Simulation summary

When the reaction O-[C4H12NSi]* + MoOF4 → O-MoOF3* + [C4H12NSi]F at a full inhibitor layer of bis(dimethylamino)dimethylsilane (bound by SiMe2(NMe2)2 + H* → SiC4H12N* + C2H7N; 2.1 per nm²), less one molecule per cell, on amorphous SiO₂ surface bearing 4.1 OH groups per nm² (1.45 nm² supercell) is calculated with HSE06-D3(BJ)//r2SCAN+rVV10 (remark: not checked against measurements; one patch of a glass that a learned potential made; the reference layer relaxed to a lower form; the slab has a lower form), the E(adsorbed products) − E(separated reactants) is -0.98 eV and the ΔE_rxn (separated reactants → separated products) is -0.09 eV.
When the Σ9 (114)[1-10] symmetric tilt grain boundary in CsCl-type IrAl is calculated with r2SCAN + Landauer transport (remark: this method missed its lab check on pure metals' clean boundaries; may not be converged), the resistance-area product is 7.87 fΩ m², the mean electron reflection probability is 71.3 % and the Landauer conductance per unit cross-sectional area is 0.09051 ×10¹⁵ S/m².
When the aqueous cleavage of the P-O bond of PH(O)(OCH2CH3)-OCH2CH3 by acid hydrolysis with H3O⁺ (3 further explicit waters, etchant at 1 mol/L, associative path) is calculated with r2SCAN-D4/SMD//B3LYP-D4 (remark: this method missed its lab check; in ωB97M-V/SMD it lies below a neighboring minimum, so is no barrier from that side; probably too high, as the hydronium must stay beside the bond), the Gibbs energy ΔG at 25 °C of transition state 3 (phosphorus–oxygen bond cleavage accompanied by hydrogen transfer) referenced to infinitely separated reactants is 87.4 kJ/mol.
When CHC* → CH* + C* on Co/Si-terminated CoSi₂(110) is calculated with rev-vdW-DF2, the carbon–carbon distance in the transition structure (bond being broken) is 2.72 Å, the magnitude of the imaginary frequency at the transition state in the rigid-slab approximation is 173 1/cm, the net adsorbate charge at the transition state from Bader analysis is -3.18 e and the ZPE correction to the forward barrier is -0.05 eV.
We ran optB88-vdW//rev-vdW-DF2 on the reaction Rh(acac)3* + O* → Rh(acac)2* + CH3C(O)2CHC(CH3)O* on Rh(111) (acac: acetylacetonate) (remark: this method puts whole depositions too far uphill) and found that its reaction energy relative to isolated adsorbed species, without coadsorbate interactions is -0.26 eV.
When the surface reaction SiHOH_ads → OH_ads + SiH_ads on Mo₃Si(110), Si termination is calculated with harmonic transition-state theory on RPBE//rev-vdW-DF2, the log10 of the forward rate constant in s⁻¹ at 200 °C is 6.7, the log10 of the forward rate constant in s⁻¹ at 300 °C is 7.7, the log10 of the forward rate constant in s⁻¹ at 400 °C is 8.4 and the log10 of the site-normalized backward rate constant in s⁻¹ at unit coverages, 300 °C is 9.5.
When the gas-phase reaction Zr(NMe2)4(PH3) → Zr(NMe2)4 + PH3 is calculated with CCSD(T)//PBE0-D3(BJ) (remark: not checked against measurements), the enthalpy of bond dissociation at 298 K is 17.4 kJ/mol.
We ran r2SCAN on an extra Cu atom in amorphous Ru50Ta50 (relaxed from the largest voids, mean over sites) (remark: a learned potential made the glass) and found that its q_Bader(Cu) at the energy minimum is -0.52 e, its Bader volume of Cu at rest is 12.5 Å^3, its magnetic moment on Cu at its relaxed site is 0.0 μ_B and its nearest-neighbor distance of Cu in the relaxed structure is 2.43 Å.
When a single Pd atom on free-standing graphene with a divacancy co-doped by N and O alternating over its 4 rim sites is calculated with HSE06+rVV10 on r2SCAN+rVV10 geometries (remark: the same calculation in r2SCAN+rVV10 missed its lab check), the binding energy at the most stable site, relative to the free atom (positive = bound) is 1.54 eV and the energy of the most strongly bound site measured from the adatom state on the pristine sheet is -0.36 eV.
When polar orthorhombic (Pca21) HfO2 ((001) film at +2% biaxial strain, uniform polarization reversal with the polar and spacer layers swapping roles) is calculated with HSE06 on r2SCAN+rVV10 geometries, the calculated band gap E_g (at the transition state) is 6.2 eV.
We ran HSE06 on Sr on Ti's site in rhombohedral BaTiO3 (space group R3m) and found that its spectral width of the emission at T = 300 K (e⁻ capture, initial q = -1) is 0.75 eV.
When Ir on Ru's site in Ru (space group P63/mmc) is calculated with LAK + defect scattering theory (remark: spin-orbit coupling would change it), the orientationally averaged specific residual resistivity (dilute limit) is 0.146 μΩ cm per at.%.
When the gas-phase reaction Si(CH3)3(OCH3) + Si(OH)2(OSiH3)2 → Si(CH3)3(OSi(OH)(OSiH3)2) + CH3OH (second reactant: a molecular model of a geminal silanol; surface modeled: silica) is calculated with ωB97M-V//ωB97X-D3(BJ) (remark: not checked against measurements), the heat of reaction ΔH at 298 K is -24.0 kJ/mol, the ΔG_rxn (100 °C, 1 bar) is -17.0 kJ/mol, the ΔG_rxn (200 °C, 1 bar) is -14.2 kJ/mol, the ΔG_rxn (300 °C, 1 bar) is -11.4 kJ/mol and the ΔG_rxn (400 °C, 1 bar) is -8.3 kJ/mol.
When the etch step HF(g) → F (on 1 Al) + H (on 1 Al and 2 Ru) (HF breaking its H-F bond) on adsorbate-free RuAl(110) (1.00 nm² surface cell) is calculated with rev-vdW-DF2//r2SCAN+rVV10 (remark: not checked against measurements; its electronic state is in doubt; r2SCAN+rVV10's magnetism here may be an artefact), the activation energy E_a, referenced to the adsorbed state is 0.19 eV, the transition-state energy vs. reactants at infinite separation is -0.06 eV and the backward reaction barrier is 1.43 eV.
When gaseous TiF3(NMe2)⁺ (doublet, cation of: (dimethylamido)trifluorotitanium) is calculated with ωB97X-D3(BJ), the ZPE correction is 2.391 eV.
We ran transition-state theory on r2SCAN+rVV10 on the reaction C5H7O2* + H2 → Hacac + H* at a full inhibitor layer of acetylacetone (enol) (bound by Hacac → C5H7O2* + ½ H2; 2.7 per nm²) on bare Cu(111) (1.48 nm² cell, gas at 10 Pa) (remark: this method missed its lab check on layers' densities and losses) and found that its lg(r_net / s⁻¹) per site, competing pathways excluded, T = 150 °C is -3.1, its lg(r_net / s⁻¹) per site, competing pathways excluded, T = 250 °C is -2.0, its lg(r_net / s⁻¹) per site, competing pathways excluded, T = 350 °C is -1.3 and its lg(r_net / s⁻¹) per site, competing pathways excluded, T = 450 °C is -0.7.
We ran r2SCAN+rVV10 on regular network In-O bond near the interface of a-InGaZn₄O₇ with an a-Al₂O₃ overlayer (2.0 Å into the amorphous InGaZn4O7 from interface 2, total charge 0, reaction: In-O + H2O → In-OH + H-O) (remark: one path at one site in one model; more than one step, with one saddle converged; not checked against measurements) and found that its E_a (forward) is 0.69 eV and its activation energy for the reverse reaction, E_a,r is 0.49 eV.
When Cu_i in amorphous SiO₂ (q = -1, E_F = E_g/2 above the VBM, average of the lowest-energy sites of all cells) is calculated with PBEsol on r2SCAN geometries (remark: not checked against measurements; a learned potential made the glass), the solution energy relative to bulk Cu is 4.23 eV and the dissolution energy with respect to a free Cu atom is 0.16 eV.
When an adlayer of ScCp on Sc/Si-terminated ScSi(010) (axes c < a < b) (surface cell area 1.16 nm²) is calculated with rev-vdW-DF2 (remark: at best metastable in rev-vdW-DF2), the work function at a coverage of 5.2 per nm² is 2.85 eV and the average QTAIM (Bader) charge per adsorbate at 5.2 nm⁻² is -0.01 e.
We ran r2SCAN+SOC on cubic Laves phase HfMo₂ (r2SCAN-relaxed structure) and found that its ballistic-limit conductance per cross-sectional area, current crossing the (001) plane is 0.610 ×10¹⁵ S/m², its ballistic-limit conductance per cross-sectional area, current crossing the (110) plane is 0.618 ×10¹⁵ S/m² and its ballistic-limit conductance per cross-sectional area, current crossing the (111) plane is 0.604 ×10¹⁵ S/m².
When a dangling bond of Si3≡C• type near the Al₂O₃/4H-SiC(0001) interface (1.0 Å into the 4H-SiC from interface 2, the C face, (000-1), of 4H-SiC against Al2O3, total charge 0, reaction: among the atoms of C• + H2, a step that breaks C-H and Al-H and forms C-H, Al-H and Al-H) is calculated with HSE06 (remark: one path at one site in one model; the dangling bond's spin starts on another atom; an end point may not be fully relaxed; the path dips below its start; this method missed its lab check), the IS energy referenced to the separated reactants, neutral dangling bond and gas-phase H₂ is 1.36 eV.
When the reaction Si-C + H2 → Si-H + H-C of one molecule with one Si-C bond in organosilicate glass (SiCOH) with CH2 as a quarter of its bridges (modelled as Si32C16O48H32) (at one 1.86 Å bond picked as typical, with the attacked Si bonded to 2 O and 2 C, and the leaving C to 2 H and 2 Si at angles of 107°, 110° and 115° to the bond) is calculated with transition-state theory on r2SCAN+rVV10 (remark: not checked against measurements; the glass is a bond-switching model; other bonds change too; no tunnelling or back reaction), the log10(A/s⁻¹) at 900 °C (ZPE term included in A) is 10.8.
When AlCl₂I(ads) on RhAl(110) with Al/Rh termination is calculated with detailed balance with unit sticking on optB88-vdW//rev-vdW-DF2 (remark: the same calculation in rev-vdW-DF2 missed its lab check on binding energies; a pose with a barely broken bond is lower; some starts fell apart, so it may be short-lived), the log10 of the desorption rate constant in s⁻¹ at 200 °C is -7.6, the log10 of the desorption rate constant in s⁻¹ at 300 °C is -3.4 and the log10 of the desorption rate constant in s⁻¹ at 400 °C is -0.5.
When Ti(HI)(NH)I₂* dissociation into Ti(NH)I₂* and HI* on the N/Ti-terminated TiN(100) surface is calculated with RPBE//rev-vdW-DF2 (remark: the top lies below the separated reactants or products), the barrier height from the adsorbed reactant to the transition state is -0.06 eV.